Compound & Symmetry & Theory & Result \\
\hline
TiMnAu4 & P4/mmm & r2SCAN meta-GGA & 3d-projected electron count per Ti site in the occupied bands 2.9; DOS-weighted average of E − EF over occupied Ti 3d states -2.05 eV; 3d-projected electron count per Mn site in the occupied bands 5.5; DOS-weighted average of E − EF over occupied Mn 3d states -3.34 eV; 5d-projected electron count per Au site in the occupied bands 9.7; DOS-weighted average of E − EF over occupied Au 5d states -4.96 eV \\
Ir4Ru3Fe & C2/m, no. 12 & r2SCAN meta-GGA & magnitude of the spin contribution to the iron magnetic moment in the presence of SOC 3.13 Bohr magnetons \\